First-principles data

1. ZrRu (B2) at Ru richness 0: PBE (five facets) mean surface stress τ 1.39 N/m